Zn in place of one Mo atom 0.7 Å below the stepped Mo(321) surface
functional: BEEF-vdW on rescaled rev-vdW-DF2 geometries
remark: the same calculation in rev-vdW-DF2 missed its lab check on pure metals
substitution energy E_sub (Zn on the Mo site, elemental solid reference states): -0.49 eV
segregation energy relative to the equivalent site 4.0 Å below the surface (negative if this site is favored): -1.04 eV

substitutional Sb at a top-layer Si site of Ni/Si-terminated NiSi(111), cell edges b₀ < a₀ < c₀
functional: RPBE on rescaled rev-vdW-DF2 geometries
remark: the same calculation in rev-vdW-DF2 missed its lab check on pure metals
energy change on replacing one silicon atom with antimony drawn from gaseous SbH₃ less 3/2 H₂, the removed atom going to solid silicon: -1.62 eV
segregation energy relative to the equivalent site 4.9 Å below the surface (negative if this site is favored): -2.05 eV

one substitutional iodine atom on the titanium sublattice 4.6 Å beneath the Si/Ti-terminated (131) facet of TiSi₂ in the C54 structure, lattice parameters a < b < c
functional: RPBE on rescaled rev-vdW-DF2 geometries
remark: the same calculation in rev-vdW-DF2 missed its lab check on pure metals; metastable, as a structure with a displaced host atom lies lower
E_f(I_Ti) vs. HI(g) − 0.5 H₂(g) and solid Ti: 6.70 eV

Si-terminated (112) slab of tetragonal WSi₂ with Cl substituted at one Si site 0.5 Å below the surface, optimized geometry has Cl off its nominal site
functional: BEEF-vdW on rescaled rev-vdW-DF2 geometries
remark: the same calculation in rev-vdW-DF2 missed its lab check on pure metals; a whole plane shifted sideways, so it may depend on the slab's size; metastable, as the impurity lies lower away from the site
E_f(Cl_Si) vs. HCl(g) − 0.5 H₂(g) and solid Si: -0.25 eV
segregation energy relative to the equivalent site 4.4 Å below the surface (negative if this site is favored): -4.53 eV

Si-terminated tetragonal MoSi₂(112) with Pt substituted for one first-layer Si atom
functional: r²SCAN+rVV10 on rescaled rev-vdW-DF2 geometries
remark: the same calculation in rev-vdW-DF2 missed its lab check on pure metals
substitution energy E_sub (Pt on the Si site, elemental solid reference states): 0.52 eV
segregation energy relative to the equivalent site 4.4 Å below the surface (negative if this site is favored): -1.84 eV

Ti on Ta's site in amorphous Ta36Si14N50, mean over sites
functional: RPBE on r²SCAN geometries
remark: not checked against measurements; a learned potential made the glass; only 1 site gave a value
formation energy of the substitutional atom, bulk Ti and Ta references: -1.14 eV

one N solute atom at a top-plane substitutional site of the Ru(10-15) stepped surface, optimized geometry has N off its nominal site
functional: RPBE on rescaled rev-vdW-DF2 geometries
remark: the same calculation in rev-vdW-DF2 missed its lab check on pure metals
energy change on replacing one ruthenium atom with nitrogen drawn from gaseous NH₃ less 3/2 H₂, the removed atom going to solid ruthenium: 1.44 eV
segregation energy relative to the equivalent site 3.9 Å below the surface (negative if this site is favored): -2.43 eV

Zn_Cu in the outermost atomic layer of Cu(110)
functional: RPBE on rescaled rev-vdW-DF2 geometries
remark: the same calculation in rev-vdW-DF2 missed its lab check on pure metals
substitution energy E_sub (Zn on the Cu site, elemental solid reference states): -0.48 eV
segregation energy relative to the equivalent site 3.7 Å below the surface (negative if this site is favored): -0.28 eV

Ta_Rh in RhAl(110) (Al/Rh-terminated, site depth 2.3 Å)
functional: rev-vdW-DF2
remark: this method missed its lab check on pure metals
substitution energy E_sub (Ta on the Rh site, elemental solid reference states): 2.56 eV
segregation energy relative to the equivalent site 4.3 Å below the surface (negative if this site is favored): -1.00 eV

Ni_Rh defect 4.3 Å below the Rh(111) surface
functional: RPBE on rescaled rev-vdW-DF2 geometries
remark: the same calculation in rev-vdW-DF2 missed its lab check on pure metals
E_sub (Ni replacing Rh, vs. solid Rh and FM solid Ni): 0.25 eV

Al-terminated Al₃Ta(110) surface with one Al atom at 1.1 Å depth replaced by Ru
functional: RPBE on rescaled rev-vdW-DF2 geometries
remark: the same calculation in rev-vdW-DF2 missed its lab check on pure metals
substitution energy E_sub (Ru on the Al site, elemental solid reference states): 0.47 eV
segregation energy relative to the equivalent site 4.0 Å below the surface (negative if this site is favored): -0.63 eV

Ti in place of one Al atom 5.8 Å below the Al-terminated RuAl(100) surface
functional: r²SCAN+rVV10 on rescaled rev-vdW-DF2 geometries
remark: the same calculation in rev-vdW-DF2 missed its lab check on pure metals
substitution energy E_sub (Ti on the Al site, elemental solid reference states): -0.71 eV

Si-terminated NiSi₂(111) surface with one Si atom at 3.0 Å depth replaced by Zn
functional: rev-vdW-DF2
remark: this method missed its lab check on pure metals
substitution energy E_sub (Zn on the Si site, elemental solid reference states): -0.27 eV
segregation energy relative to the equivalent site 4.6 Å below the surface (negative if this site is favored): 0.03 eV

As in place of one Ti atom 1.3 Å below the Al-terminated Al3Ti(110) surface, As relaxes off the site
functional: rev-vdW-DF2
remark: this method missed its lab check on pure metals
energy change on replacing one titanium atom with arsenic drawn from gaseous AsH₃ less 3/2 H₂, the removed atom going to solid titanium: 0.80 eV
segregation energy relative to the equivalent site 4.0 Å below the surface (negative if this site is favored): -0.07 eV

As_Ir defect 3.8 Å below the Ir(100) surface
functional: rev-vdW-DF2
remark: this method missed its lab check on pure metals; the real surface reconstructs, unlike this one
energy change on replacing one iridium atom with arsenic drawn from gaseous AsH₃ less 3/2 H₂, the removed atom going to solid iridium: 0.74 eV

B in place of one Co atom 0.7 Å below the Si-terminated CoSi2(111) surface
functional: BEEF-vdW on rescaled rev-vdW-DF2 geometries
remark: the same calculation in rev-vdW-DF2 missed its lab check on pure metals; the thin clean slab is slightly more stable with its upper planes slid
E_f(B_Co) vs. BH₃(g) − 3/2 H₂(g) and FM solid Co: 0.42 eV
segregation energy relative to the equivalent site 3.8 Å below the surface (negative if this site is favored): -0.29 eV

H in place of one Al atom in the top plane of the Al/Ir-terminated IrAl(110) surface, H sits at the side of the vacancy, whose formation is included
functional: r²SCAN+rVV10 on rescaled rev-vdW-DF2 geometries
remark: the same calculation in rev-vdW-DF2 missed its lab check on pure metals
substitution energy (H taken from gaseous ½ H2, Al returned to solid Al): 2.89 eV
segregation energy relative to the equivalent site 4.4 Å below the surface (negative if this site is favored): -0.04 eV

Si-terminated NbSi₂(10-12) surface with one Si atom at 0.4 Å depth replaced by Sn
functional: r²SCAN+rVV10 on rescaled rev-vdW-DF2 geometries
remark: the same calculation in rev-vdW-DF2 missed its lab check on pure metals
Sn-for-Si substitution energy vs. α-Sn(s) and Si(s): -0.19 eV
segregation energy relative to the equivalent site 4.1 Å below the surface (negative if this site is favored): -1.69 eV

Nb_Si in CoSi(100) (Co/Si-terminated, site depth 0.6 Å)
functional: RPBE on rescaled rev-vdW-DF2 geometries
remark: the same calculation in rev-vdW-DF2 missed its lab check on pure metals; the clean slab may be magnetic
substitution energy E_sub (Nb on the Si site, elemental solid reference states): 0.85 eV

CuAl₂(001) (θ phase, Al termination) with Ge on one top-plane Al site
functional: RPBE on rescaled rev-vdW-DF2 geometries
remark: the same calculation in rev-vdW-DF2 missed its lab check on pure metals
substitution energy E_sub (Ge on the Al site, elemental solid reference states): 0.04 eV